DFT results

At the ωB97M-V//ωB97X-D3(BJ) level, gaseous Mo(NtBu)Me (name: (tert-butylimido)(methyl)molybdenum) shows a Mo 5s AO contribution to the excess-electron MO (optimized anion) of 60 %, a Mo 4d AO contribution to the excess-electron MO (optimized anion) of 34 % and an RMS orbital radius of the additional electron in the relaxed negative ion of 2.2 Å.